Ag2CdSiTeSe3(010) in Cm, No. 8 by r²SCAN+rVV10 => surface energy γ 0.5 J m⁻²
PrPS in Pnma, No. 62 by r²SCAN+rVV10 (remark: 4f moments left out) => magnetic moment 0.0 μB per atom
La2UTc2(101) in C2/c, No. 15 by r²SCAN+rVV10 => surface energy γ 1.2 J m⁻²
germanium ditelluride in P21/c, No. 14 by r²SCAN+rVV10 => shear modulus 7 GPa, Young's modulus (Y) 17 GPa
Zn6VO4(PO4)3 in P1 by r2SCAN => density 3.91 g/cm^3, E_hull (compound itself excluded from the hull) 5 meV per atom, E_coh 4.79 eV atom⁻¹
MnIrO4(100) in I41md, No. 109 by r2SCAN => surface energy γ 1.4 J m⁻²
Zr4N3 in R-3m, No. 166 by phonons alone in r²SCAN, at 300 K => electron MFP at 300 K from r²SCAN 3.0 nm
barium zinc oxysulfide in Cmcm, No. 63 by Boltzmann equation in r²SCAN => relative coherence contribution to the lattice thermal conductivity at 300 K (BTE, r2SCAN) 4.82 %, κ_L,max/κ_L,min at 300 K (r2SCAN, BTE) 1.60, lattice thermal conductivity along the least conductive direction at 300 K (BTE, r2SCAN) 2.56 W/(m K), mean relative phonon linewidth at 300 K (BTE, r2SCAN) 3.14 %, r²SCAN-calculated mean κ_ph at 300 K 3.3 W/(m K)